1. perovskite potassium zinc trifluoride, neutral fluorine interstitial, 35-atom simulation cell: DFT (PBE) net spin magnetisation per cell 0.994 Bohr magnetons, largest local spin magnetic moment μ_spin 0.069 Bohr magnetons
2. ditantalum pentoxide (Cmmm, No. 65), arsenic substitutional on oxygen (site 3 of 3), site fraction 1/20: DFT (r2SCAN) net spin magnetisation per cell 1 Bohr magnetons, largest local spin magnetic moment μ_spin 0.380 Bohr magnetons
3. ordered ZnS0.875Se0.125 (P3m1, No. 156), chlorine substitutional on sulfur (site 2 of 7), 14.3% Cl-doped: WC (remark: doubtful) net spin magnetisation per cell 0.225 Bohr magnetons, largest local spin magnetic moment μ_spin 0.104 Bohr magnetons
4. open-framework elemental silicon (Si24) (Cmcm, No. 63), neutral silicon interstitial, 36-atom simulation cell: PBE0 (remark: doubtful) net spin magnetisation per cell 0.500 Bohr magnetons, largest local spin magnetic moment μ_spin 0.083 Bohr magnetons
5. PtS-type platinous oxide, gold substitutional on platinum, site fraction 1/16: DFT (PBEsol) (remark: doubtful) net spin magnetisation per cell 0.197 Bohr magnetons, largest local spin magnetic moment μ_spin 0.057 Bohr magnetons
6. Hf3TiO8 (I-42m), neutral Hf vacancy (8-fold site), 24-atom cell: DFT (PBEsol) (remark: doubtful) net spin magnetisation per cell 4.001 Bohr magnetons
7. lithium zirconium nitride (P-3m1, No. 164), neutral zirconium vacancy, 45-atom simulation cell: revPBE (remark: doubtful) net spin magnetisation per cell 2.021 Bohr magnetons
8. ordered Ba0.5Sr0.5Ti0.5Zr0.5O3 (F-43m, No. 216), nitrogen substitutional on oxygen, 16.7% N-doped: DFT (PBEsol) net spin magnetisation per cell 1 Bohr magnetons
9. Al3AsSb2 (P3m1), Se substituting for Sb (site 3 of 4), 1 in 12: DFT (PBEsol) (remark: doubtful) net spin magnetisation per cell 0.346 Bohr magnetons, largest local spin magnetic moment μ_spin 0.010 Bohr magnetons
10. B2PN (P-4m2), O substituting for N, 1 in 8: DFT (r2SCAN) (remark: doubtful) net spin magnetisation per cell 0.260 Bohr magnetons, largest local spin magnetic moment μ_spin 0.043 Bohr magnetons
11. Al3BN4 (P-42m, No. 111), neutral aluminum vacancy (site 1 of 2), 32-atom supercell at +2.4% (001) epitaxial strain: DFT (PBEsol) net spin magnetisation per cell 3 Bohr magnetons, largest local spin magnetic moment μ_spin 0.418 Bohr magnetons
12. TiNbO4 (titanium niobium oxide) (I-4m2, No. 119), neutral niobium vacancy, 30-atom simulation cell: DFT (PBE) net spin magnetisation per cell 0.001 Bohr magnetons, largest local spin magnetic moment μ_spin 0.000 Bohr magnetons
13. GeBiSbTe4, neutral bismuth-on-tellurium antisite defect (next to 3 Bi) in a sheet, 28-atom simulation cell: DFT (PBEsol) (remark: doubtful) net spin magnetisation per cell 0.175 Bohr magnetons, largest local spin magnetic moment μ_spin 0.013 Bohr magnetons
14. GeSi2N4 (Pm, No. 6), antimony substitutional on silicon (site 3 of 4), 12.5% Sb-doped: PW91 (remark: doubtful) net spin magnetisation per cell 0.495 Bohr magnetons, largest local spin magnetic moment μ_spin 0.104 Bohr magnetons
15. tin monocarbide (I-4m2, No. 119), bismuth substitutional on tin, 1-in-16 doping, with -1.5% equibiaxial strain parallel to (001): revPBE+D3(BJ) (remark: doubtful: the moment doesn't fit the electron count, so bands are partly filled on this k-mesh) net spin magnetisation per cell 0.704 Bohr magnetons, largest local spin magnetic moment μ_spin 0.143 Bohr magnetons
16. indium mononitride, carbon substitutional on nitrogen, site fraction 1/18: DFT (PBE) (remark: doubtful) net spin magnetisation per cell 0.399 Bohr magnetons, largest local spin magnetic moment μ_spin 0.089 Bohr magnetons
17. yttrium(III) nitride (P63/mmc, No. 194), silicon substitutional on nitrogen, site fraction 1/24: DFT (PBEsol) net spin magnetisation per cell 1 Bohr magnetons, largest local spin magnetic moment μ_spin 0.274 Bohr magnetons
18. ZrO2 (P42/nmc), Ta substituting for Zr, 1 in 8: SCAN net spin magnetisation per cell 1 Bohr magnetons, largest local spin magnetic moment μ_spin 0.694 Bohr magnetons
19. Ba2SrO3 (barium strontium oxide) (P-3m1, No. 164), lanthanum substitutional on barium, 12.5% La-doped: PBEsol+D3(BJ) (remark: doubtful) net spin magnetisation per cell 0.086 Bohr magnetons, largest local spin magnetic moment μ_spin 0.013 Bohr magnetons
20. clausthalite (lead monoselenide), neutral lead interstitial, 32-atom simulation cell: HSEsol net spin magnetisation per cell 2 Bohr magnetons, largest local spin magnetic moment μ_spin 0.317 Bohr magnetons
21. β-bismuth(I) iodide (C2/m, No. 12), tellurium substitutional on iodine (site 2 of 2), site fraction 1/12: vdW-DF (remark: doubtful) net spin magnetisation per cell 0.500 Bohr magnetons, largest local spin magnetic moment μ_spin 0.238 Bohr magnetons
22. SrLaFe2O6 (strontium lanthanum iron oxide) (R32, No. 155), neutral interstitial boron, 40-atom simulation cell: DFT (PBEsol) (remark: doubtful) net spin magnetisation per cell 23.85 Bohr magnetons
23. Li2Mn3NbO8 (lithium manganese niobium oxide) (C2/m, No. 12), neutral oxygen vacancy (next to 1 Li and 3 Mn), 28-atom simulation cell: DFT (PBE) (remark: doubtful: the moment doesn't fit the electron count, so bands are partly filled on this k-mesh) net spin magnetisation per cell 6.806 Bohr magnetons, largest local spin magnetic moment μ_spin 4.066 Bohr magnetons
24. ordered W0.5Mo0.5S0.5Se1.5 (Pmn21, No. 31), iron substitutional on molybdenum, site fraction 1/4: r2SCAN+rVV10 net spin magnetisation per cell 2.003 Bohr magnetons, largest local spin magnetic moment μ_spin 2.739 Bohr magnetons
25. CoAu3 (Pm-3m), neutral B interstitial, 32-atom cell: DFT (PBEsol) net spin magnetisation per cell 0.000 Bohr magnetons, largest local spin magnetic moment μ_spin 1.770 Bohr magnetons
26. CaPbF4 (calcium lead fluoride) (P21/m, No. 11), oxygen substitutional on fluorine (site 1 of 4), 6.25% O-doped: DFT (PBEsol) net spin magnetisation per cell 1 Bohr magnetons, largest local spin magnetic moment μ_spin 0.345 Bohr magnetons
27. anatase (titanium(IV) oxide), neutral titanium vacancy, 30-atom simulation cell: DFT (r2SCAN) net spin magnetisation per cell 4 Bohr magnetons, largest local spin magnetic moment μ_spin 0.540 Bohr magnetons
28. ordered Ga0.75Al0.25P (P3m1, No. 156), silicon substitutional on gallium (site 2 of 3), 8.33% Si-doped: DFT (LDA) (remark: doubtful) net spin magnetisation per cell 0.133 Bohr magnetons, largest local spin magnetic moment μ_spin 0.026 Bohr magnetons
29. ordered Mg0.125Zn0.875O (Pm, No. 6), copper substitutional on zinc (site 7 of 7), 7.14% Cu-doped: DFT (PBEsol) net spin magnetisation per cell 0.998 Bohr magnetons, largest local spin magnetic moment μ_spin 0.548 Bohr magnetons
30. YSc2Al3N6 (yttrium scandium aluminum nitride) (Cm, No. 8), neutral aluminum vacancy (6-fold site), 24-atom simulation cell: DFT (PBE) net spin magnetisation per cell 1 Bohr magnetons, largest local spin magnetic moment μ_spin 0.220 Bohr magnetons
31. LiAuS (lithium gold sulfide) (Fddd, No. 70), cadmium substitutional on lithium, site fraction 1/8: DFT (r2SCAN) (remark: doubtful: the moment doesn't fit the electron count, so bands are partly filled on this k-mesh) net spin magnetisation per cell 0.778 Bohr magnetons, largest local spin magnetic moment μ_spin 0.135 Bohr magnetons
32. ordered Ga1.5Al0.5O3 (Cm, No. 8), neutral gallium vacancy (site 1 of 3), 30-atom simulation cell: WC net spin magnetisation per cell 3 Bohr magnetons, largest local spin magnetic moment μ_spin 0.301 Bohr magnetons